Simulation summary

Task: estimate the DFT-PBE result for ordered Sn0.3Si0.2Ge0.5 (space group R3m) (+0.8% strain applied along the [0001] axis).
Answer: volume 26.8 Å³ per atom

Task: estimate the MACE-MPA-0 (machine-learned potential) result for TaO4 (space group P4/mcc).
Answer: volume 11.3 Å³ per atom